Computed values

RbHf2Br9 in P2/c, at T = 300 K / r2SCAN+rVV10 / lattice thermal conductivity: 0.27 W/(m K) / isotopically pure lattice thermal conductivity: 0.27 W/(m K) / lattice thermal conductivity in 100 nm grains: 0.25 W/(m K) / lattice thermal diffusivity: 0.22 mm²/s / isochoric heat capacity: 1.24 MJ/(m³ K) / heat capacity weighted anharmonic linewidth percent of frequency: 7.3
tungsten sulfide selenide in P-6m2, at T = 300 K / r2SCAN+rVV10 / lattice thermal conductivity: 72 W/(m K) / isotopically pure lattice thermal conductivity: 89 W/(m K) / lattice thermal conductivity in 100 nm grains: 22 W/(m K) / lattice thermal diffusivity: 38 mm²/s / isochoric heat capacity: 1.90 MJ/(m³ K) / heat capacity weighted anharmonic linewidth percent of frequency: 0.18